{"formula": "Cmcm ScSi(010) on P63mc Ru7B3(10-10), fit 2", "xc": "r2SCAN+rVV10", "work of separation per unit area [J/m^2]": 4.09, "closest atomic contact across the interface [Å]": 2.19, "contact potential difference [eV]": -2.14}
{"formula": "cadmium oxide (100)/aluminum fluoride (101̄4) interface", "xc": "r2SCAN+rVV10", "work of separation per unit area [J/m^2]": 0.588, "closest atomic contact across the interface [Å]": 1.82, "interface dipole potential [eV]": -2.73}
{"formula": "cadmium chloride (0001)/tetragonal lead titanate (100) interface", "xc": "r2SCAN+rVV10", "work of separation per unit area [J/m^2]": 0.281, "closest atomic contact across the interface [Å]": 3.02, "interface dipole potential [eV]": -0.219}
{"formula": "P-3m1 MgI2(0001) on Pm-3m CsCl(110)", "xc": "r2SCAN+rVV10", "work of separation per unit area [J/m^2]": 0.187, "closest atomic contact across the interface [Å]": 3.73, "interface dipole potential [eV]": 0.159}